Formula, Space group, System, Functional, Remark, Result
HgGaBr4, P-1, +3% biaxial strain in the (001) plane, HSE06+D3, -, computed E_gap 3.47 eV
C10H6Cl2AuI4N2, P-1, -3% biaxial strain in the (001) plane, r2SCAN+D3(BJ), -, unit cell dimension a 6.512 Å; lattice parameter b 8.330 Å; lattice parameter c 9.077 Å; ρ 3.531 g/cm^3; mean nearest-neighbour distance 1.466 Å; shortest center-to-vertex distance in the H coordination polyhedron 1.080 Å
La4PTe3, #139, -, PET-OMat-S (machine-learned potential), -, lowest q = 0 optical phonon frequency ν_opt (minus sign if imaginary) 47.35 cm-1
L21 AlCo2Mn, -, biaxially strained by -1.5% in the (001) plane, DFT-LDA, -, orbital moment m_orb of the most strongly magnetic element 0.026 μB
SO3, #14, "under uniaxial strain of +2% in the [001] direction, other dimensions fixed", rev-vdW-DF2, -, orientationally averaged effective hole mass (harmonic average) 3.963 m₀; E(ε) − E(0) -0.178 meV/atom; uniaxial stress (tension positive) 0.383 GPa
TaAg8, I4/mmm, -0.8% biaxial strain in the (001) plane, DFT (PBEsol), -, unit cell dimension a 8.755 Å; lattice parameter c 3.928 Å; ρ 11.51 g/cm^3; mean nearest-neighbour distance 2.835 Å; shortest center-to-vertex distance in the Ag coordination polyhedron 2.829 Å; largest Ag–ligand distance in the first coordination shell 2.946 Å
ZnSrC2O6, #148, -, DFT (PBEsol), -, volume per atom 11.5 A^3/atom
Pd12W, #204, -, DFT (PBEsol), -, Poisson's ratio (Voigt–Reuss–Hill average) 0.363; polycrystalline longitudinal elastic wave velocity v_l 4.683 km s⁻¹; transverse sound velocity v_t of the polycrystalline aggregate 2.173 km s⁻¹; Debye temperature from elastic wave velocities 294.6 K
Al3GaBSb5, #160, -, PET-MAD-S 1.6 (machine-learned potential), -, volume per atom 27.1 A^3/atom
In4AgNi, #123, -, WC, -, average DOS within approximately ±0.2 eV of the Fermi level 0.373 states/eV per atom
CoGe4, #152, same cell size and shape as RuGe4, DFT (PBEsol), -, elastic modulus C33 159.3 GPa; elastic modulus C44 48.05 GPa; Poisson's ratio (Voigt–Reuss–Hill average) 0.220; polycrystalline longitudinal elastic wave velocity v_l 4.500 km s⁻¹; transverse sound velocity v_t of the polycrystalline aggregate 2.698 km s⁻¹; Debye temperature from elastic wave velocities 344.9 K
AlAg2Ti, #123, same cell size and shape as TiCu2Al, DFT (PBEsol), -, average DOS within approximately ±0.2 eV of the Fermi level 0.756 states/eV per atom; mean carrier speed at the Fermi energy 4.309 10⁵ m/s
Hg3Mg4S6Se, #160, -, PET-OMat-S (machine-learned potential), without LO-TO splitting, maximum zone-center phonon frequency (no LO-TO splitting) 367 cm-1
coffinite (USiO4), -, -, hybrid DFT (HSE06), -, max. atomic spin moment m_s 1.692 μB
CoRuTa2, #123, at 8 gigapascals, SevenNet-l3i5 (machine-learned potential), -, volume per atom 14.7 A^3/atom
Ti3Si5C8, #156, -, DFT (PBEsol), -, volume per atom 11.3 A^3/atom
Cu2SiSe3, #9, -, MS1, -, median photon energy hν for optical transitions 3.921 eV
ordered Cd0.375Zn0.625S0.75Te0.25, #156, -, r2SCAN+D3(BJ)-ATM, doubtful: it includes the strain energy of another functional's geometry, E_f -0.79 eV per atom
Ca3MgO, Pm-3m, -, hybrid DFT (HSE06), -, computed E_gap 0.00 eV
NiTa4, #87, -, r2SCAN+rVV10, -, average DOS within approximately ±0.2 eV of the Fermi level 1.040 states/eV per atom
TiK2PoO6, #225, -, PET-MAD-S 1.6 (machine-learned potential), -, volume per atom 12.9 A^3/atom
CoPt2Ni8, C2/m, -0.5% biaxial strain in the (010) plane, PBEsol+DMFT, -, maximum dynamically screened moment of a d shell in the paramagnetic state 1.453 μB; largest instantaneous d-shell magnetic moment 1.820 μB; quasiparticle mass renormalisation 2.541
Ir5Rh3, #119, -, PET-OMAD-S (machine-learned potential), without LO-TO splitting, maximum zone-center phonon frequency (no LO-TO splitting) 217 cm-1
Sn2As2Te5, #164, -, TASK, doubtful: the gap is so narrow that the bands may be inverted, orientationally averaged effective hole mass (harmonic average) 0.067 m₀